Calculated properties

Formula	Space group	Method	Volume [Å³ per atom]
Xe	Im-3m	rVV10	55.5